| formula | space group | system | method | remark | result |
|---|---|---|---|---|---|
| clean CoSi2(111) with the surface stacking sequence Si/Co/Si | - | surface Si atom (bonded to 3 Co and 3 Si, and to Sn of the adsorbate; 0.1 Å below the adsorbate-free surface's top heavy atom) beside intact adsorbed SnCl4, at a coverage of 0.91/nm² | r2SCAN on r2SCAN+rVV10 geometries | partly dissociated, with a bond stretched by over 18%; at best metastable, as a reacted form is lower | ground-state QTAIM charge of Si 0.42 e; Bader charge on Si in the core-hole state, including the charge of the hole -0.54 e |
| F/Si(100)-(2×1) (1 ML, one F per dimer atom) | - | Si atom (in SiH2; bonded to 2 H, and to F and Si of the surface) of reacted Si2H6 (split into H4Si (with no bond to the surface) and FH2Si (with F from the slab, on Si)), at a coverage of 0.85/nm² | r2SCAN on r2SCAN+rVV10 geometries | other products may be lower | ground-state QTAIM charge of Si 2.26 e; Bader charge on Si in the core-hole state, including the charge of the hole 1.29 e; Bader electrons gained by the adsorbate upon core-hole creation (overestimates the charge transfer) 1.08 |
| adsorbate-free Ir(111) | - | Si atom (in C8H20N2Si; bonded to 2 N, and to 2 Ir of the surface) of reacted SiH2(NEt2)2 (split into C8H20N2Si (on Ir) and 2 × H (on Ir)), at a coverage of 0.63/nm² | r2SCAN on r2SCAN+rVV10 geometries | other products may be lower | ground-state QTAIM charge of Si 2.45 e; Bader charge on Si in the core-hole state, including the charge of the hole 1.52 e; Bader electrons gained by the adsorbate upon core-hole creation (overestimates the charge transfer) 1.65 |
| bare Cu2O(111) | - | Si atom (in H8NSi3; bonded to 2 H and N, and to O of the surface) of reacted trisilylamine (split into H8NSi3 (on Cu and O) and H (on Cu)), coverage 0.81 per nm² | r2SCAN on r2SCAN+rVV10 geometries | another termination may be more stable; the surface is metastable, as it has a lower form; other products may be lower | ground-state QTAIM charge of Si 2.89 e; Bader charge on Si in the core-hole state, including the charge of the hole 2.44 e; Bader electrons gained by the adsorbate upon core-hole creation (overestimates the charge transfer) 0.36 |
| 4H-silicon carbide | P63mc | Sc_Si–O_C complex, 4H polytype, -1 charge state, C site with 4 Si neighbors at 1.88–1.90 Å and Si site with 4 C neighbors at 1.88–1.89 Å | r2SCAN | - | Si Bader charge averaged over 3 atoms located 3.6 Å from the center of the defect 2.73 e; C Bader charge averaged over 2 atoms located 3.6 Å from the center of the defect -2.75 e; Bader charge on a single Si atom at 4.2 Å from the defect centre 2.75 e |
| bare NiSi(010), in the setting Pnma, whose b is the shortest axis | - | surface Si atom (bonded to 4 Ni and Si, and to Ru of the adsorbate; 0.2 Å above the adsorbate-free surface's top heavy atom; one of 2 alike) beside intact adsorbed RuCp2, coverage 0.89 per nm² | r2SCAN on r2SCAN+rVV10 geometries | the thin slab distorts; the surface is metastable, as it has a lower form; partly dissociated, with a bond stretched by over 18% | ground-state QTAIM charge of Si 0.40 e; Bader charge on Si in the core-hole state, including the charge of the hole -0.40 e; range of initial-state Si 2p3/2 core-level shifts among like atoms (max − min) 0.07 eV |
| amorphous Si2N2O surface with NH2, OH and NH densities of 1.7, 3.4 and 3.4 nm⁻², respectively | - | surface Si atom (bonded to O and 2 N, and to O of the adsorbate; 1.9 Å below the adsorbate-free surface's top heavy atom) beside adsorbed atomic O, at a coverage of 0.85/nm² | r2SCAN on r2SCAN+rVV10 geometries | one small patch, and a learned potential made the glass; the surface is metastable, as it has a lower form; a bond of the surface opens | ground-state QTAIM charge of Si 3.14 e; Bader charge on Si in the core-hole state, including the charge of the hole 3.23 e |
| amorphous Si3N4 with areal densities of 4.3 × 10¹⁴ NH2/cm² and 4.3 × 10¹⁴ NH/cm² | - | Si atom (in a molecule with no bond to the surface; bonded to N and 3 C; one of 2 alike) of intact adsorbed SiMe3(NHSiMe3), at a coverage of 0.86/nm² | r2SCAN on r2SCAN+rVV10 geometries | one small patch, and a learned potential made the glass; the surface is metastable, as it has a lower form | ground-state QTAIM charge of Si 2.87 e; Bader charge on Si in the core-hole state, including the charge of the hole 2.14 e; Bader electrons gained by the adsorbate upon core-hole creation (overestimates the charge transfer) 0.07 |